Simulation summary

| Compound | Case | Functional | Remark | Result |
|---|---|---|---|---|
| silicon-doped Zn2SnO4 (P4122) with Si substituting on 3.12% of Zn sites (7.7×10²⁰ cm⁻³) | r2SCAN cell dimensions of the dopant-free crystal, periodic neutral dopants on 4-coordinate sites with O ligands, local point group 2, spin-orbit effects excluded | r²SCAN | not checked against measurements; another form is close in energy, and other methods may prefer it | valence-band shift ΔE_v relative to the undoped crystal, aligned at the host cores -0.022 eV; spectral weight retained by the valence band edge 91 %; Si character at the top of the valence band 0.0 %; CBM energy of the doped crystal relative to the pristine CBM, after alignment at the host cores -0.122 eV; spectral weight retained by the conduction band edge 97 %; silicon character of the conduction band edge 0.9 % |
| GaSb (F-43m) with Ge on 3.12% of the Sb sites (5.5×10²⁰ cm⁻³) | periodic array of neutral dopants, at the undoped r2SCAN+rVV10 lattice, no spin-orbit coupling | r²SCAN | not checked against measurements | valence-band shift ΔE_v relative to the undoped crystal, aligned at the host cores 0.055 eV; spectral weight retained by the valence band edge 99 %; Ge character at the top of the valence band 2.1 %; CBM energy of the doped crystal relative to the pristine CBM, after alignment at the host cores 0.022 eV; spectral weight retained by the conduction band edge 100 %; germanium character of the conduction band edge 1.8 % |
| F-43m 3C-SiC with Ti impurities filling 6.25% of the Si sites (N_Ti = 3.0×10²¹ cm⁻³) | neutral dopants on a regular lattice, r2SCAN cell of the dopant-free crystal, SOC off | r²SCAN | not checked against measurements | valence-band shift ΔE_v relative to the undoped crystal, aligned at the host cores -0.209 eV; spectral weight retained by the valence band edge 92 %; Ti character at the top of the valence band 4.7 %; CBM energy of the doped crystal relative to the pristine CBM, after alignment at the host cores 0.025 eV; spectral weight retained by the conduction band edge 84 %; titanium character of the conduction band edge 11 % |
| anatase TiO2 (I41/amd) with H on 3.12% of the O sites (1.8×10²¹ cm⁻³) | periodic array of neutral dopants, at the undoped r2SCAN lattice, no spin-orbit coupling | TASK on r2SCAN geometries | not checked against measurements | valence-band shift ΔE_v relative to the undoped crystal, aligned at the host cores -0.104 eV; spectral weight retained by the valence band edge 89 %; H character at the top of the valence band 0.1 %; CBM energy of the doped crystal relative to the pristine CBM, after alignment at the host cores 0.085 eV; spectral weight retained by the conduction band edge 98 %; hydrogen character of the conduction band edge 0.0 % |
| Ga-site-doped GaSb (F-43m) with 2.7×10²⁰ Si atoms per cm³ (1.56% of that sublattice) | neutral dopants in a periodic supercell, lattice constants fixed at the undoped r2SCAN+rVV10 values, without SOC | LAK on r2SCAN geometries | not checked against measurements | valence-band shift ΔE_v relative to the undoped crystal, aligned at the host cores -0.026 eV; spectral weight retained by the valence band edge 99 %; Si character at the top of the valence band 0.1 %; CBM energy of the doped crystal relative to the pristine CBM, after alignment at the host cores -0.116 eV; spectral weight retained by the conduction band edge 61 %; silicon character of the conduction band edge 5.5 % |
| InAs (space group F-43m) doped with Pb to 1.1×10²¹ cm⁻³ (6.25% substitution of In) | neutral dopants in a periodic supercell, lattice constants fixed at the undoped r2SCAN+rVV10 values, without SOC | LAK on r2SCAN geometries | not checked against measurements; its carriers are neither clearly free nor bound | valence-band shift ΔE_v relative to the undoped crystal, aligned at the host cores -0.014 eV; spectral weight retained by the valence band edge 99 %; Pb character at the top of the valence band 1.5 %; minority-minus-majority spin splitting of the valence band maximum (VBM) 0.037 eV |
| InAs (F-43m) with Al on 3.12% of the In sites (5.6×10²⁰ cm⁻³) | periodic array of neutral dopants, at the undoped r2SCAN+rVV10 lattice, no spin-orbit coupling | HSE06 on r2SCAN geometries | not checked against measurements | valence-band shift ΔE_v relative to the undoped crystal, aligned at the host cores -0.021 eV; spectral weight retained by the valence band edge 99 %; Al character at the top of the valence band 0.3 %; CBM energy of the doped crystal relative to the pristine CBM, after alignment at the host cores 0.008 eV; spectral weight retained by the conduction band edge 100 %; aluminum character of the conduction band edge 1.1 % |
| Ga-site-doped GaSb (F-43m) with 2.7×10²⁰ Be atoms per cm³ (1.56% of that sublattice) | neutral dopants in a periodic supercell, lattice constants fixed at the undoped r2SCAN+rVV10 values, without SOC | r²SCAN | not checked against measurements | valence-band shift ΔE_v relative to the undoped crystal, aligned at the host cores 0.023 eV; spectral weight retained by the valence band edge 99 %; Be character at the top of the valence band 0.3 %; CBM energy of the doped crystal relative to the pristine CBM, after alignment at the host cores 0.036 eV; spectral weight retained by the conduction band edge 98 %; beryllium character of the conduction band edge 0.2 % |
| AlP (space group F-43m) doped with Cd to 1.5×10²¹ cm⁻³ (6.25% substitution of Al) | neutral dopants on a regular lattice, r2SCAN cell of the dopant-free crystal, SOC off | TASK on r2SCAN geometries | not checked against measurements | valence-band shift ΔE_v relative to the undoped crystal, aligned at the host cores 0.240 eV; spectral weight retained by the valence band edge 77 %; Cd character at the top of the valence band 7.5 %; CBM energy of the doped crystal relative to the pristine CBM, after alignment at the host cores 0.121 eV; spectral weight retained by the conduction band edge 96 %; cadmium character of the conduction band edge 3.3 % |
| wurtzite CdSe (P63mc) with Br on 1.39% of the Se sites (2.4×10²⁰ cm⁻³) | periodic array of neutral dopants, at the undoped r2SCAN+rVV10 lattice, no spin-orbit coupling | r²SCAN | not checked against measurements | valence-band shift ΔE_v relative to the undoped crystal, aligned at the host cores -0.022 eV; spectral weight retained by the valence band edge 98 %; Br character at the top of the valence band 0.1 %; CBM energy of the doped crystal relative to the pristine CBM, after alignment at the host cores -0.028 eV; spectral weight retained by the conduction band edge 100 %; bromine character of the conduction band edge 0.4 % |
| Pmc21 MgZnO2 doped with 2.6×10^21 cm^-3 Zr on Mg sites (12.5% substitution) | ordered alloy, periodic neutral dopants, undoped r2SCAN lattice parameters, site sym. m, w/o SOC | HSE06 on r2SCAN geometries | not checked against measurements; the host is distorted throughout the cell; another form is close in energy, and other methods may prefer it | valence-band shift ΔE_v relative to the undoped crystal, aligned at the host cores -0.188 eV; spectral weight retained by the valence band edge 74 %; Zr character at the top of the valence band 0.3 % |
| rutile GeO2 (P42/mnm) with Ti at 2.08% of the Ge positions and a dopant density of 7.5 × 10²⁰ /cm³ | neutral dopants on a regular lattice, r2SCAN cell of the dopant-free crystal, SOC off | TASK on r2SCAN geometries | not checked against measurements | valence-band shift ΔE_v relative to the undoped crystal, aligned at the host cores -0.003 eV; spectral weight retained by the valence band edge 100 %; Ti character at the top of the valence band 0.0 %; CBM energy of the doped crystal relative to the pristine CBM, after alignment at the host cores 0.092 eV; spectral weight retained by the conduction band edge 97 %; titanium character of the conduction band edge 0.3 % |
| SiGe:V (F-43m, [V] = 1.5×10²¹ cm⁻³, 6.25% of the Si sublattice) | atomically ordered alloy, neutral dopants on a regular lattice, r2SCAN cell of the dopant-free crystal, SOC off | LAK on r2SCAN geometries | not checked against measurements | valence-band shift ΔE_v relative to the undoped crystal, aligned at the host cores -0.106 eV; spectral weight retained by the valence band edge 80 %; V character at the top of the valence band 20 %; minority-minus-majority spin splitting of the valence band maximum (VBM) 0.301 eV; CBM energy of the doped crystal relative to the pristine CBM, after alignment at the host cores 0.055 eV; spectral weight retained by the conduction band edge 57 % |
| Zr-substituted GaN (P63mc, Ga-site dopant fraction 6.25%, dopant concentration 2.7×10²¹ cm⁻³) | neutral dopants on a regular lattice, r2SCAN cell of the dopant-free crystal, SOC off | r²SCAN | not checked against measurements; dopant states pin the Fermi level, so the carrier count is an estimate | valence-band shift ΔE_v relative to the undoped crystal, aligned at the host cores -0.122 eV; spectral weight retained by the valence band edge 84 %; Zr character at the top of the valence band 0.3 %; minority-minus-majority spin splitting of the valence band maximum (VBM) 0.002 eV; CBM energy of the doped crystal relative to the pristine CBM, after alignment at the host cores -0.028 eV; spectral weight retained by the conduction band edge 95 % |
| In-site-doped InP (F-43m) with 3.1×10²⁰ Al atoms per cm³ (1.56% of that sublattice) | neutral dopants in a periodic supercell, lattice constants fixed at the undoped r2SCAN+rVV10 values, without SOC | LAK on r2SCAN geometries | not checked against measurements | valence-band shift ΔE_v relative to the undoped crystal, aligned at the host cores -0.009 eV; spectral weight retained by the valence band edge 99 %; Al character at the top of the valence band 0.1 %; CBM energy of the doped crystal relative to the pristine CBM, after alignment at the host cores 0.002 eV; spectral weight retained by the conduction band edge 100 %; aluminum character of the conduction band edge 0.4 % |
| Si3Ge (P-4m2) with Tl on 4.17% of the Si sites (1.5×10²¹ cm⁻³) | ordered alloy, periodic array of neutral dopants, site beside 2 Si and 2 Ge, at the undoped r2SCAN lattice, site symmetry mm2, no spin-orbit coupling | HSE06 on r2SCAN geometries | not checked against measurements; another form is close in energy, and other methods may prefer it | valence-band shift ΔE_v relative to the undoped crystal, aligned at the host cores 0.353 eV; spectral weight retained by the valence band edge 80 %; Tl character at the top of the valence band 10 %; CBM energy of the doped crystal relative to the pristine CBM, after alignment at the host cores 0.078 eV; spectral weight retained by the conduction band edge 95 %; thallium character of the conduction band edge 2.0 % |
| Te-site-doped ZnTe (F-43m) with 2.8×10²⁰ Cl atoms per cm³ (1.56% of that sublattice) | neutral dopants in a periodic supercell, lattice constants fixed at the undoped r2SCAN+rVV10 values, without SOC | TASK on r2SCAN geometries | not checked against measurements | valence-band shift ΔE_v relative to the undoped crystal, aligned at the host cores -0.035 eV; spectral weight retained by the valence band edge 97 %; Cl character at the top of the valence band 0.2 %; CBM energy of the doped crystal relative to the pristine CBM, after alignment at the host cores -0.247 eV; spectral weight retained by the conduction band edge 54 %; chlorine character of the conduction band edge 3.8 % |
| Mo-doped In2O3 (Ia-3, 9.5×10²⁰ cm⁻³, 3.12% of In sites substituted) | r2SCAN cell dimensions of the dopant-free crystal, periodic neutral dopants on 6-coordinate sites with O ligands, local point group -3, spin-orbit effects excluded | TASK on r2SCAN geometries | not checked against measurements; another form is close in energy, and other methods may prefer it | valence-band shift ΔE_v relative to the undoped crystal, aligned at the host cores -0.024 eV; spectral weight retained by the valence band edge 92 %; Mo character at the top of the valence band 0.2 %; minority-minus-majority spin splitting of the valence band maximum (VBM) 0.009 eV; CBM energy of the doped crystal relative to the pristine CBM, after alignment at the host cores 0.099 eV; spectral weight retained by the conduction band edge 87 % |
| HfS2 (P-3m1) with P on 1.04% of the S sites (3.1×10²⁰ cm⁻³) | bulk layered material, ordered neutral dopants, lattice constants fixed at pristine r2SCAN+rVV10 values, SOC neglected | r2SCAN on r2SCAN+rVV10 geometries | not checked against measurements | valence-band shift ΔE_v relative to the undoped crystal, aligned at the host cores 0.007 eV; spectral weight retained by the valence band edge 68 %; P character at the top of the valence band 3.9 %; minority-minus-majority spin splitting of the valence band maximum (VBM) -0.048 eV; CBM energy of the doped crystal relative to the pristine CBM, after alignment at the host cores 0.010 eV; spectral weight retained by the conduction band edge 99 % |
| Ga-site-doped GaAs (F-43m) with 6.9×10²⁰ Al atoms per cm³ (3.12% of that sublattice) | neutral dopants on a regular lattice, r2SCAN cell of the dopant-free crystal, SOC off | TASK on r2SCAN geometries | not checked against measurements | valence-band shift ΔE_v relative to the undoped crystal, aligned at the host cores -0.019 eV; spectral weight retained by the valence band edge 100 %; Al character at the top of the valence band 0.4 %; CBM energy of the doped crystal relative to the pristine CBM, after alignment at the host cores 0.028 eV; spectral weight retained by the conduction band edge 97 %; aluminum character of the conduction band edge 0.3 % |
| SiGe (F-43m) with Zn on 3.12% of the Ge sites (7.3×10²⁰ cm⁻³) | ordered alloy, periodic array of neutral dopants, at the undoped r2SCAN lattice, no spin-orbit coupling | LAK on r2SCAN geometries | not checked against measurements | valence-band shift ΔE_v relative to the undoped crystal, aligned at the host cores 0.269 eV; spectral weight retained by the valence band edge 84 %; Zn character at the top of the valence band 7.4 %; CBM energy of the doped crystal relative to the pristine CBM, after alignment at the host cores 0.089 eV; spectral weight retained by the conduction band edge 98 %; zinc character of the conduction band edge 0.8 % |
| β-Ga2O3 (C2/m) with As on 4.17% of the Ga sites (1.6×10²¹ cm⁻³) | periodic array of neutral dopants, site beside 6 O, at the undoped r2SCAN lattice, site symmetry m, no spin-orbit coupling | HSE06 on r2SCAN geometries | not checked against measurements; another form is close in energy, and other methods may prefer it | valence-band shift ΔE_v relative to the undoped crystal, aligned at the host cores -0.037 eV; spectral weight retained by the valence band edge 94 %; As character at the top of the valence band 0.0 % |
| ZnSe (space group F-43m) doped with As to 1.4×10²¹ cm⁻³ (6.25% substitution of Se) | neutral dopants on a regular lattice, r2SCAN cell of the dopant-free crystal, SOC off | r²SCAN | not checked against measurements | valence-band shift ΔE_v relative to the undoped crystal, aligned at the host cores 0.284 eV; spectral weight retained by the valence band edge 81 %; As character at the top of the valence band 15 %; CBM energy of the doped crystal relative to the pristine CBM, after alignment at the host cores 0.145 eV; spectral weight retained by the conduction band edge 99 %; arsenic character of the conduction band edge 2.9 % |
| Cd-site-doped CdTe (F-43m) with 9.0×10²⁰ In atoms per cm³ (6.25% of that sublattice) | neutral dopants in a periodic supercell, lattice constants fixed at the undoped r2SCAN+rVV10 values, without SOC | HSE06 on r2SCAN geometries | not checked against measurements; its carriers are neither clearly free nor bound | valence-band shift ΔE_v relative to the undoped crystal, aligned at the host cores -0.022 eV; spectral weight retained by the valence band edge 99 %; In character at the top of the valence band 0.5 % |
| P-site-doped BP (F-43m) with 6.7×10²⁰ C atoms per cm³ (1.56% of that sublattice) | neutral dopants on a regular lattice, r2SCAN cell of the dopant-free crystal, SOC off | TASK on r2SCAN geometries | not checked against measurements | valence-band shift ΔE_v relative to the undoped crystal, aligned at the host cores 0.065 eV; spectral weight retained by the valence band edge 99 %; C character at the top of the valence band 1.4 %; CBM energy of the doped crystal relative to the pristine CBM, after alignment at the host cores 0.051 eV; spectral weight retained by the conduction band edge 99 %; carbon character of the conduction band edge 0.1 % |
| InP (F-43m) with Tl on 1.56% of the In sites (3.1×10²⁰ cm⁻³) | periodic array of neutral dopants, at the undoped r2SCAN+rVV10 lattice, no spin-orbit coupling | r²SCAN | not checked against measurements | valence-band shift ΔE_v relative to the undoped crystal, aligned at the host cores 0.008 eV; spectral weight retained by the valence band edge 100 %; Tl character at the top of the valence band 0.5 %; CBM energy of the doped crystal relative to the pristine CBM, after alignment at the host cores -0.024 eV; spectral weight retained by the conduction band edge 99 %; thallium character of the conduction band edge 1.8 % |
| titanium-doped Zn2SnO4 (P4122) with Ti substituting on 6.25% of Sn sites (7.7×10²⁰ cm⁻³) | neutral dopants on a regular lattice, r2SCAN cell of the dopant-free crystal, SOC off | LAK on r2SCAN geometries | not checked against measurements | valence-band shift ΔE_v relative to the undoped crystal, aligned at the host cores -0.002 eV; spectral weight retained by the valence band edge 99 %; Ti character at the top of the valence band 0.1 %; CBM energy of the doped crystal relative to the pristine CBM, after alignment at the host cores 0.077 eV; spectral weight retained by the conduction band edge 98 %; titanium character of the conduction band edge 0.3 % |
| V-substituted 2H-MoS2 (P63/mmc, 3.12% of Mo replaced, N_V = 5.8×10²⁰ cm⁻³) | bulk layered material, ordered neutral dopants, lattice constants fixed at pristine r2SCAN+rVV10 values, SOC neglected | r2SCAN on r2SCAN+rVV10 geometries | not checked against measurements | valence-band shift ΔE_v relative to the undoped crystal, aligned at the host cores 0.069 eV; spectral weight retained by the valence band edge 97 %; V character at the top of the valence band 4.9 %; CBM energy of the doped crystal relative to the pristine CBM, after alignment at the host cores 0.031 eV; spectral weight retained by the conduction band edge 98 %; vanadium character of the conduction band edge 1.3 % |
| Zn2SnO4 (P4122) with 6.25% Mo substitution for Zn (1.5×10²¹ cm⁻³) | periodic supercell, dopant charge state q = 0, site next to 6 O, undoped r2SCAN cell parameters, SOC not included | TASK on r2SCAN geometries | not checked against measurements | valence-band shift ΔE_v relative to the undoped crystal, aligned at the host cores -0.099 eV; spectral weight retained by the valence band edge 84 %; Mo character at the top of the valence band 0.4 %; minority-minus-majority spin splitting of the valence band maximum (VBM) 0.022 eV; CBM energy of the doped crystal relative to the pristine CBM, after alignment at the host cores -0.061 eV; spectral weight retained by the conduction band edge 98 % |
| BP (space group F-43m) doped with O to 1.3×10²¹ cm⁻³ (3.12% substitution of P) | periodic dopant array, charge state q = 0, cell fixed to the undoped r2SCAN lattice, local symmetry 3m, no SOC | HSE06 on r2SCAN geometries | not checked against measurements | valence-band shift ΔE_v relative to the undoped crystal, aligned at the host cores -0.124 eV; spectral weight retained by the valence band edge 83 %; O character at the top of the valence band 1.7 %; minority-minus-majority spin splitting of the valence band maximum (VBM) 0.052 eV; CBM energy of the doped crystal relative to the pristine CBM, after alignment at the host cores 0.065 eV; spectral weight retained by the conduction band edge 84 % |
| Zn-site-doped ZnSe (F-43m) with 3.4×10²⁰ Li atoms per cm³ (1.56% of that sublattice) | neutral dopants on a regular lattice, r2SCAN cell of the dopant-free crystal, SOC off | TASK on r2SCAN geometries | not checked against measurements | valence-band shift ΔE_v relative to the undoped crystal, aligned at the host cores 0.031 eV; spectral weight retained by the valence band edge 97 %; Li character at the top of the valence band 0.2 %; CBM energy of the doped crystal relative to the pristine CBM, after alignment at the host cores 0.043 eV; spectral weight retained by the conduction band edge 98 %; lithium character of the conduction band edge 0.1 % |
| Si3Ge (space group P-4m2) in which N replaces 1.04% of the Si atoms (3.8×10²⁰ cm⁻³) | ordered alloy, neutral-dopant supercell, site adjacent to 4 Si atoms, cell held at the pristine r2SCAN lattice, mirror-only site symmetry, spin-orbit coupling omitted | TASK on r2SCAN geometries | not checked against measurements; another form is close in energy, and other methods may prefer it | valence-band shift ΔE_v relative to the undoped crystal, aligned at the host cores -0.016 eV; spectral weight retained by the valence band edge 94 %; N character at the top of the valence band 1.0 %; minority-minus-majority spin splitting of the valence band maximum (VBM) -0.012 eV; CBM energy of the doped crystal relative to the pristine CBM, after alignment at the host cores 0.006 eV; spectral weight retained by the conduction band edge 97 % |